Simulation summary

Q: What does SevenNet-0 (machine-learned potential) give for Cu3AgMo2Te8 (space group F222) (remark: doubtful: it includes the strain energy of another functional's geometry)?
A: The ΔE_mix vs. P-42m Cu2MoTe4 and P-42m Ag2MoTe4 is -2.955 meV per atom.